First-principles data

According to hybrid DFT (HSE06), Bi_Ga in zinc-blende gallium(III) phosphide has a zero phonon line (electron capture at charge +1) of 1.23 eV, a relaxation energy (electron capture at charge +1) of 0.23 eV, a mean phonon energy (electron capture at charge +1) of 35 meV, a classical barrier to nonradiative capture (electron capture at charge +1) of 1.06 eV, an emission peak if radiative (electron capture at charge +1) of 0.99 eV and an emission width at 300 K (electron capture at charge +1) of 0.28 eV.

According to DD-RSH-CAM, Rh_Zn in zinc-blende ZnSe has a zero phonon line (hole capture at charge -1) of 2.22 eV, a relaxation energy (hole capture at charge -1) of 0.40 eV, a mean phonon energy (hole capture at charge -1) of 18 meV, a lower bound on the Huang Rhys factor (hole capture at charge -1) of 21.9, a classical barrier to nonradiative capture (hole capture at charge -1) of 2.12 eV and an emission peak if radiative (hole capture at charge -1) of 1.83 eV.

At the DD-RSH-CAM level, C_Sb in BiSbTe3 [No. 10] (atomically ordered alloy) (remark: an unsure finite-size correction; a charge may not be stable; this method missed its lab check on levels) shows a zero phonon line (hole capture at charge -1) of 0.31 eV.

At the DD-RSH-CAM level, Nb on Al's site in InAl7N8 [Cm] (an ordered alloy, on the 4b site with 4 N neighbours at a mean 1.90 Å) shows a zero phonon line (hole capture at charge +1) of 3.00 eV, a relaxation energy (hole capture at charge +1) of 0.80 eV, a mean phonon energy (hole capture at charge +1) of 88 meV, a lower bound on the Huang Rhys factor (hole capture at charge +1) of 9.1, a classical barrier to nonradiative capture (hole capture at charge +1) of 1.51 eV and an emission peak if radiative (hole capture at charge +1) of 2.20 eV.